crystal & space group & system & theory & remark & result \\
\hline
zinc- and zirconium-codoped wurtzite AlN, with 16.7% and 16.7% of cation sites occupied, respectively & - & (0001) film, -1% biaxial strain, one Al32Zn8Zr8N48 SQS & r²SCAN+rVV10 & - & volume per cation site 22.48 Å³; c/a ratio 1.602; mean internal parameter u 0.3833; mean in-plane stress (positive if tensile) -3.5 GPa \\
reactant-complex minimum on the gas-phase potential energy surface for WCl5 + Si(OCH3)(OSiH3)3 → W(OSi(OSiH3)3)Cl4 + CH3Cl & - & doublet; second reactant: a molecular model of a methoxy group; surface modeled: silica & ωB97X-D3(BJ) & - & C-Cl distance (bond that the reaction forms) 3.22 Å; C-Cl Mayer bond order (bond that the reaction forms) 0.00 \\
gas-phase dissociative ionization e⁻ + Ru(CO)4(NCMe) → Ru(CO)4 + MeCN⁺ + 2 e⁻ & - & NCMe: acetonitrile & r²SCAN-D4//ωB97X-D3(BJ) & not checked against measurements & thermochemical threshold energy at 0 K 12.62 eV \\
zinc-blende GaP & F-43m & P on Ga's site, in its lowest form at each charge & DD-r²SCAN & not checked against measurements & transition level above valence band (+2/+1) 1.06 eV; pressure coefficient of the transition level's height above the valence band (+2/+1) 14 meV/GPa; pressure coefficient of the transition level's depth below the conduction band (+2/+1) -32 meV/GPa \\
gas-phase reaction B(NMe2)2 → B(NMe2) + NMe2 & - & - & PBE0-D3(BJ) & not checked against measurements & bond dissociation enthalpy at 298 K 339.8 kJ/mol; reaction entropy at 298 K and 1 bar 176 J/(mol K) \\
amorphous SiO2 surface bearing 4.1 OH groups per nm² & - & bis(dimethylamino)dimethylsilane adsorbed, 1.45 nm² supercell & r²SCAN+rVV10 & one patch of a glass that a learned potential made; the slab has a lower form & shortest distance from the molecule's N to the surface's H 1.60 Å; net Bader charge of the adsorbed molecule 0.17 e \\
Si4O5N2 on Si(001) & - & Si atom (bonded to 3 O at 1.61 to 1.64 Å and 1 Si at 2.40 Å; bonded to the added O; 0.3 Å into the Si from the interface) at interstitial O (charge 0; 0.9 Å into the Si from the interface) in a stack & HSE06 ΔSCF & atoms' shifts narrowly missed their lab check; one small model of the interface; the frozen core made Si's shifts 12% too large in test molecules & core-level Si 2p binding-energy shift (relative to the same atom without the defect) 0.39 eV \\
a-InGaZnO4 (cooling rate 270 K/ps) & - & O atom (bonded to 2 In, 1 Ga and 1 Zn; 2.82 Å from the defect) at an O vacancy holding two H (charge +2; as one H on metal and a hydroxyl; the missing O was bonded to 2 Ga and 1 Zn; nearest metals Ga at 1.8 Å, Zn at 1.9 Å, Ga at 2.4 Å, In at 2.8 Å and Zn at 3.6 Å) & HSE06 on r²SCAN geometries & such values missed their lab check; a learned potential made the glass; includes a lasting rearrangement of the glass & quadrupole coupling C_Q of ¹⁷O 2.39 MHz \\
wurtzite AlN & - & V_Al-O_N pair, charge -2, atom: Al with 1 O at 1.82 Å and 3 N at 1.87 to 1.89 Å, 1.8 Å from the defect & r2SCAN & - & Bader charge of Al (ground state) 2.41 e; change in the Bader charge of Al (from the perfect crystal) 0.01 e \\
gas-phase dissociative ionization e⁻ + SiMeBr → SiMe⁺ + Br + 2 e⁻ & - & - & PBE0-D3(BJ)//ωB97X-D3(BJ) & not checked against measurements & thermochemical threshold energy at 0 K 10.94 eV \\
Ag2 supported on H-capped Si(111), with a single H atom per top-layer Si atom & - & lowest-energy structure found, unreacted with the surface & PBEsol & the same calculation in r2SCAN+rVV10 missed its lab check & binding energy per atom against isolated adatoms (positive if bound) 0.46 eV; energy to detach one atom as an isolated adatom 0.92 eV; energy per atom relative to the bulk metal 1.70 eV; binding energy per atom against free atoms (positive if bound) 1.39 eV \\
HfO2 & Pca21 & point defect N_O, charge +2, spin 1/2, on the O site with 3 Hf at a mean 2.10 Å, about C1 symmetry, nucleus: Hf with 6 O at 1.99 to 2.28 Å and 1 N at 2.10 Å, 2.1 Å from the atom with the most spin & HSE06 & the electron may be partly the host's own; the isotropic part lacks core polarization & principal ¹⁷⁷Hf hyperfine value (smallest in size) -11.4 MHz; principal ¹⁷⁷Hf hyperfine value (middle in size) -16.9 MHz; principal ¹⁷⁷Hf hyperfine value (largest in size) -18.4 MHz \\
single interstitial Ag atom in a-W2C & - & optimized from starting points in the largest free-volume pockets, avg. over sites & r2SCAN & not checked against measurements; a learned potential made the glass; the glass settled further at some sites & solution energy (against bulk Ag) 2.57 eV \\
O vacancy near the amorphous Al2O3/amorphous InGaZnO4 interface & - & at a depth of 5.1 Å in amorphous InGaZnO4 from interface 1, with 2 Ga and 2 Zn nearest neighbors & HSE06 & one site in one model; one charge is only metastable; includes a wider rearrangement of the stack; not converged with the cell's size; a lower structure may be missing; this method missed its lab check; includes rebonding & vertical level above valence band of amorphous InGaZnO4 (charge +1 to +2) 1.75 eV; relaxation energy after the vertical transition (charge +1 to +2) 2.27 eV; mass-weighted displacement ΔQ between the charge states (+2/+1) 28.9 amu^½ Å \\
AlSb & F-43m & undissociated screw dislocation, Burgers vector 1/2⟨110⟩, line along ⟨110⟩, core structure: shuffle set, in the middle of a six-membered ring, dipole array with cores 21 Å apart & dielectric-dependent r²SCAN hybrid on r²SCAN geometries & the same calculation in r2SCAN missed its lab check; the lowest core is split in two, so its energy depends on the cell & core energy above that of the lowest structure in r2SCAN 0.064 eV/Å \\
polar Pca2₁ phase of HfO2 with 6.25 cat.% Gd and compensating vacancies on 1.56% of O sites & - & biaxially strained (-1%) (111) film, one Hf30Gd2O63 special quasi-random supercell, monodomain state, direction 1 the long axis and direction 3 the polar axis, with P measured from fluorite & r2SCAN & not checked against measurements & piezoelectric constant d33,f of a clamped film (along its normal) -2.83 pm/V \\
parkerite-type Ni3Bi2S2 & - & structure relaxed with r2SCAN, axes chosen so that a > b > c & r²SCAN + spin-orbit coupling + Boltzmann transport with a constant mean free path & not checked against measurements & transverse orbital magnetoresistance Δρ/ρ (averaged over three axes, with field times mean free path at 100 T nm) 1.3 %; transverse orbital magnetoresistance Δρ/ρ (averaged over three axes, with field times mean free path at 1000 T nm) 47 %; longitudinal orbital magnetoresistance Δρ/ρ (averaged over three axes, with field times mean free path at 100 T nm) 0.65 %; longitudinal orbital magnetoresistance Δρ/ρ (averaged over three axes, with field times mean free path at 1000 T nm) 17 % \\
gas-phase dissociative ionization e⁻ + GeH3(NEt2) → GeH2(NEt2)⁺ + H + 2 e⁻ & - & - & B2GP-PLYP-D3(BJ)//ωB97X-D3(BJ) & not checked against measurements & thermochemical threshold energy at 0 K 9.48 eV \\
ion-pair production in the gas phase (e + RuO2I2 → I⁺ + RuO2I⁻ + e) & - & - & PBE0-D3(BJ)//ωB97X-D3(BJ) & not checked against measurements; includes a large, rough spin-orbit shift & thermochemical threshold energy at 0 K 8.65 eV \\
slab model of the monoclinic Hf0.5Zr0.5O2 (011) surface (P21/c, free-standing, 4 cation layers) & - & Hf and Zr alternating from plane to plane, clean and uncapped & HSE06 on r²SCAN+rVV10 geometries & not checked against measurements; the k-mesh can miss a band edge & electron affinity (from the bulk band edge, mean of both faces) 1.66 eV \\
MgAl2O4 spinel & Fd-3m & Cr on Mg's site & r²SCAN with HSE06 band edges & less sure for a partly filled d or f shell; an unsure finite-size correction; the carriers may be the host's own; a charge may not be stable; the host's gap may be too narrow; this method missed its lab check & transition level above valence band (+3/+2) 0.55 eV; transition level below conduction band (+3/+2) 6.63 eV \\
bond cleavage in gaseous HfO(OH)⁻ yielding Hf(OH)⁻ and a neutral O atom & - & - & ωB97M-V//ωB97X-D3(BJ) & not checked against measurements; an electronic state is unsure & dissociation energy at 0 K 8.92 eV \\
cluster of 6 Au atoms on the clean Ti termination of TiN(111) & - & lowest-energy structure found, unreacted with the surface & RPBE & the same calculation in r2SCAN+rVV10 missed its lab check; a larger cell may hold a lower, longer shape; the slab's magnetism may be an artefact & energy per atom relative to the bulk metal -1.07 eV; binding energy per atom against free atoms (positive if bound) 3.52 eV; energy to split into adsorbed clusters of 4 and 2 atoms -0.31 eV; energy to split into adsorbed clusters of 3 and 3 atoms -0.19 eV \\
gas-phase reaction Te(NEtMe)2 → Te(NHMe)(NEtMe) + C2H4 & - & - & CCSD(T)//PBE0-D3(BJ) & not checked against measurements & activation enthalpy at 298 K (one step) 258.0 kJ/mol \\
Si-terminated hexagonal MoSi2(10-11) with adsorbed SiO & - & - & optB88-vdW//rev-vdW-DF2 & the same calculation in rev-vdW-DF2 missed its lab check on binding energies & harmonic free energy of adsorption at 10 Pa (200 °C) -1.39 eV; harmonic free energy of adsorption at 10 Pa (300 °C) -1.14 eV; harmonic free energy of adsorption at 10 Pa (400 °C) -0.89 eV \\
zinc- and titanium-codoped wurtzite AlN, with 16.7% and 16.7% of cation sites occupied, respectively & - & (0001) film, -2% biaxial strain, one Al32Zn8Ti8N48 SQS & HSE06 on r²SCAN+rVV10 geometries & this method missed its lab check & theoretical band gap (counting any defect levels) 2.35 eV \\
sapphire (Al2O3) & - & point defect V_O, charge -1, spin 1/2, about C1 symmetry, nucleus: O with 3 Al at 1.78 to 1.87 Å, 4.47 Å from the atom with the most spin & PBEsol on HSE06 geometries & this charge is never the stable one & isotropic ¹⁷O hyperfine coupling a -92.8 MHz; axial ¹⁷O hyperfine coupling b (A∥ = a + 2b) -7.00 MHz; quadrupole coupling eQVzz/h of ¹⁷O 2.32 MHz; net spin on the atom (in its Voronoi cell) 0.056 electrons \\
NH3 adsorbed on Ru(0001), with a full layer of H in fcc hollows & - & coverage 0.99 per nm², intact & r²SCAN+rVV10 & not checked against measurements & adsorption energy (negative if bound) -0.40 eV \\
reaction MoCpN(CO)* → MoCp(CO)* + N* on Mo(110) & - & - & harmonic transition-state theory on rev-vdW-DF2 & this method missed its lab check on barriers; close to its periodic image, so may depend on the cell's size & log10 of the backward rate constant in s⁻¹ (300 °C, per site at unit coverages) 9.3 \\
an intermediate of the gas-phase ligand exchange Sc(MeCp)3 + AlH3 → ScH(MeCp)2 + AlH2(MeCp) & - & singlet, with both the old and the new bonds & ωB97X-D3(BJ) & - & Al-C distance (bond that the reaction forms) 2.11 Å; Al-C Mayer bond order (bond that the reaction forms) 0.82 \\
Au adsorbed on free-standing single-layer 2H-MoS2 & - & - & r²SCAN+rVV10 & - & most stable charge with Fermi level in mid gap 0.00 e \\
ZnO (P63mc) with Sc on 2.78% of the Zn sites (1.2×10²¹ cm⁻³) & - & periodic array of neutral dopants, at the undoped r2SCAN lattice, site symmetry 3m & r2SCAN & not checked against measurements & mean nearest-neighbor distance of Sc 1.992 Å; shortest nearest-neighbor distance of Sc 1.989 Å; longest nearest-neighbor distance of Sc 2.001 Å; displacement of Sc from the lattice site 0.04 Å; mean nearest-neighbor distance of the replaced atom in the undoped host 1.973 Å \\